Q: What does HSE06 give for monoclinic Ba8CuGa2 (C2/m, monoclinic)?
A: The ΔE_f is -0.12 eV/atom.